RPBE ΔSCF on r²SCAN+rVV10 geometries gives a surface Mo atom (bonded to 10 Mo, and to C of the adsorbate; level with the adsorbate-free surface's top heavy atom; one of 2 alike) beside intact adsorbed pyridine on clean Mo(110) (0.89 nm⁻² coverage) (remark: its lab check passed, but had no case like this) a core-level Mo 3d5/2 binding energy (from the Fermi level, calibrated to one measured line) of 227.67 eV and a core-level Mo 3d5/2 binding-energy shift (relative to the substrate's own line) of -0.23 eV.